First-principles data

[r²SCAN+rVV10] adsorbate-free Pd(111), Cl atom (in Cl3Si; bonded to Si; one of 2 alike) of reacted SiHCl3 (split into Cl3Si (on Pd) and H (on Pd)), adsorbate coverage of 0.95 per nm² (remark: other products may be lower): bond distance R(Cl–Si) = 2.10 Å, height above the topmost non-hydrogen atom of the adsorbate-free surface = 3.0 Å
[ωB97M-V/SMD//B3LYP-D4] second intermediate in the aqueous cleavage of the Si-P bond of Si(OH)3-PH2 (a cluster model of phosphorus-doped silicon) by F⁻, 3 further explicit waters, etchant at 1 mol/L, associative path; at this point: with the bond broken and a new group on the center: IAO partial charge of the central Si = 1.98 e, net atomic charge of the leaving P from IAO population analysis = -0.64 e, Wiberg bond order of the new Si–F bond = 0.60